{"compound": "Mo substituting for Cu at the Σ5 (310)[001] symmetric tilt grain boundary in fcc Cu", "system": "one Mo atom per 0.20 nm² of boundary, pulled along its normal at 0 K with the lateral lattice held, 40-site bicrystal 3.6 Å across at its narrowest with boundaries 12 Å apart", "method": "DFT (r2SCAN)", "σ̄_lat at peak normal stress, tension positive [GPa]": 13.6, "τ_b at peak σ_n [GPa]": 0.0}